Calculated properties

[r2SCAN] O7TeZn4 (space group F-43m), (1 1 1) slab (remark: may be polar): surface energy = 1.1 J/m²
[r2SCAN] ZrCuSiAs-type AsLaOZn, (1 0 1) slab: surface energy = 0.8 J/m²